Computed values

Formula; Symmetry; System; Theory; Remark; Relaxation energy in charge state 0, from the equilibrium geometry of charge state +1 [eV]; Huang–Rhys factor in charge state 0, starting from the geometry of charge state +1
InGaZnO4; P2/m; pair made of a hafnium dopant on an indium site and interstitial oxygen, cation-ordered model, 6-fold O-coordinated In site, mean neighbour distance 2.19 Å, spin moment 0 μB at charge +1 and 1 μB at charge 0, higher-energy local minimum at charge +1; DFT-HSE06; "a lower electronic state was found; one charge is never the lowest (negative U); from an extrapolated curve; such values missed their lab check"; 3.28; 93